atomic N adsorbed on Si-terminated ZrSi2(021) (axes c < a < b); rev-vdW-DF2; shortest N–Si bond length between adsorbate and surface: 1.78 Å; shortest N–Zr bond length between adsorbate and surface: 2.27 Å